{"compound": "UKO₃I", "space_group": "#11", "method": "r²SCAN", "m_h* along b [m_e]": 1.0, "hole effective mass m_h* at 24° from the (100) normal [m_e]": 1.5, "effective hole mass 9° away from the [10−1] direction [m_e]": 4.3}
{"compound": "Li₆NI₃", "space_group": "#87", "method": "r²SCAN", "in-plane (ab) electron effective mass [m_e]": 0.39, "effective electron mass in the c direction [m_e]": 0.29}
{"compound": "GaFeTb₃S₇", "space_group": "#173", "method": "r²SCAN shifted to the HSE06 gap", "refractive index for 589 nm light polarised normal to the c axis": 2.51, "n_c(589 nm)": 2.57}
{"compound": "Al₃Cu₂NiHf₂Sc", "space_group": "#38", "method": "r²SCAN", "CIELAB lightness L*": 77, "CIELAB a*": 1, "yellowness (b*)": -1, "CIELAB chroma": 2}
{"compound": "C₄H₆O₇Sr", "space_group": "#4", "method": "r²SCAN+rVV10", "calculated energy band gap [eV]": 5.2}
{"compound": "PaKRb₂O₄", "space_group": "#10", "method": "r²SCAN", "d_NN(Pa–O) [Å]": 2.04, "d_NN(K–O) [Å]": 2.69, "d_NN(Rb–O) [Å]": 2.80}
{"compound": "Bi₂Ga₂Cs", "space_group": "#139", "method": "r²SCAN+rVV10", "enthalpy of formation [eV atom⁻¹]": -0.3}
{"compound": "CrGa₂BiO₆", "space_group": "#15", "method": "r²SCAN+U shifted to the HSE06 gap", "direct-transition absorption onset at α = 1 × 10⁴ cm⁻¹ [eV]": 3.74, "calculated blueshift of the absorption onset from the bandgap [eV]": 0.05, "direct-transition absorption onset at α = 10 × 10⁴ cm⁻¹ [eV]": 4.78, "α_direct at λ = 589 nm [per μm]": 0.00, "maximum theoretical PV efficiency for a 0.5-micrometer-thick absorber (direct absorption only) [%]": 0.4}